{"compound": "intermetallic BaSr3Ga2", "space_group": "Pmc2_1", "method": "r2SCAN", "energy of formation [eV per atom]": -0.29}